r²SCAN predicts that Th2N2Se [P-3m1] has a ρ of 9.32 g/cm³, an energy relative to competing phases of -304 meV per atom and a cohesion energy of 6.99 eV/atom. When it is measured, the density is 9.43 g/cm³ (Ce2O2S type, X-ray density, X-ray diffraction).
r2SCAN+U+rVV10 gives Cs2NaMoBr6 [Fm-3m] a ρ of 4.39 g/cm³ and an energy relative to competing phases of -3 meV per atom.
r2SCAN+rVV10 gives MgSb2 [Immm] a ρ of 5.73 g/cm³, an energy relative to competing phases of 140 meV per atom, a cohesion energy of 2.60 eV/atom and a density of states at the Fermi level of 0.37 per eV per atom.
r²SCAN predicts that Ta6Mo5Co [Immm] has a ρ of 13.80 g/cm³, an energy relative to competing phases of 21 meV per atom, a cohesion energy of 6.90 eV/atom and a density of states at the Fermi level of 0.54 per eV per atom.
r²SCAN gives luzonite-type Ga0.75Al0.25As a ρ of 4.88 g/cm³, an energy relative to competing phases of 3 meV per atom and a cohesion energy of 3.44 eV/atom.
optB86b-vdW gives Ti4As3 [I-43d] a ρ of 6.21 g/cm³, an energy relative to competing phases of 12 meV per atom and a density of states at the Fermi level of 0.86 per eV per atom.
r2SCAN+U gives TaWO5 [C2/c] a ρ of 8.67 g/cm³ and an energy relative to competing phases of 29 meV per atom.
r²SCAN predicts that HfCo2Si2 [I4/mmm] has a ρ of 8.96 g/cm³, an energy relative to competing phases of -9 meV per atom and a density of states at the Fermi level of 0.41 per eV per atom.